formula; case; functional; remark; Fermi contact term a for ¹⁰⁷Ag [MHz]; (A∥ − A_iso)/2 for ¹⁰⁷Ag [MHz]
zinc oxide; Ag_Zn-V_Zn, charge +1, spin 1, about C1 symmetry, nucleus: Ag with 4 O at 1.89 to 2.25 Å, part of the defect, 4.67 Å from the atom with the most spin; DD-PBE0 on HSE06 geometries; "transition-metal guests' couplings missed their lab check; the ground state is unsure"; 2.32; -6.56